CsCuC2 (P42/mmc)
functional: DD-r²SCANH with spin-orbit coupling
excess of the least direct gap over the band gap by DD-r2SCANH: 0.00 eV

Li2BaTiO4 (Ama2)
functional: DD-r²SCANH with spin-orbit coupling
excess of the least direct gap over the band gap by DD-r2SCANH: 0.02 eV

lithium barium fluoride (LiBaF₃) (P6₃/mmc, no. 194)
functional: DD-r²SCANH with spin-orbit coupling
excess of the least direct gap over the band gap by DD-r2SCANH: 0.08 eV

Na₂CdSe₂ (Pnma, no. 62)
functional: DD-r²SCANH with spin-orbit coupling
excess of the least direct gap over the band gap by DD-r2SCANH: 0.00 eV